DFT results

Within r2SCAN+D4, the (010) surface of Sr4Ca3Au2 [C2/m] (4.1 Å film) is found to have a work function of 2.5 eV.
Cd2OS [I-42d, No. 122] was studied in MS2 (remark: doubtful: it includes the strain energy of another functional's geometry), where its formation energy equals -0.8 eV per atom.
the (100) CaMg2Zn9 surface [C2/m, No. 12] (8.5 Å thick film) was studied in r2SCAN+D4, where its work function equals 4.2 eV.
Within DFT-LDA, Ti2VCN2 [I4mm, No. 107] is found to have a density of states within about 0.4 eV of the Fermi level of 0.479 states/eV per atom.
Nb_W (next to 6 Se) in W3MoSe3Te5 [P3m1, No. 156] (sublattice concentration 1/9) was studied in rVV10, where its calculated gap between filled and empty levels equals 0.000 eV.
Within OFR2, W_Ta in K4Ta3NbO12 [Im-3m, No. 229] (sublattice concentration 1/6) (remark: doubtful) is found to have a net spin moment of the cell of 0.332 μB and a largest spin moment on one atom of 0.076 μB.
Within DFT (PBEsol), Mg4Au3In [R-3m] is found to have a formation energy of -0.5 eV per atom.
Within DFT (PBEsol), Cd3Hg2S5 [Imm2] (remark: doubtful: the gap is so narrow that the bands may be inverted) is found to have a mean electron effective mass of 0.04 electron masses.
Within PET-MAD-S 1.6 (machine-learned potential), RhAl3 [P63/mmc] is found to have a lowest optical phonon at the zone centre (negative if imaginary) of 88.98 cm⁻¹.
A nanosheet of HBiSe2O6 [Cc, No. 9] (2-layer) was studied in rVV10, where its cleavage energy equals 0.4 J/m².
Within rVV10, a nanosheet of Hf3TiTe8 [R-3m, No. 166] (3-layer) is found to have a work function of 5.0 eV.
the (110) RuPtZnAl surface [F-43m, No. 216] (4.2 Å thick film) was studied in r2SCAN meta-GGA, where its mean distance to the nearest neighbour equals 2.562 Å, its distance between the film's outermost nuclei equals 2.562 Å and its shortest distance between two atoms equals 2.530 Å.
the (110) Fe2CoPt2Ni surface [P4mm, No. 99] (3.7 Å thick film) was studied in DFT (PBEsol), where its surface energy equals 2.5 J/m².
Within r2SCAN+SOC, Zn_Ga (next to 2 N) in Ga4NAs3 [Amm2, No. 38] (sublattice concentration 1/16) (remark: doubtful: it includes the strain energy of another functional's geometry) is found to have a substitution energy of 0.0 eV.
La6In2Au10Ag3Ga9 [C2, No. 5] (two dopants in close proximity) was studied in DFT (PBEsol), where its shortest distance between the two In atoms equals 3.099 Å.
Within HISS, the (010) surface of Rb2HOBr [P21/m] (4.4 Å film) is found to have an electron affinity of 1.2 eV.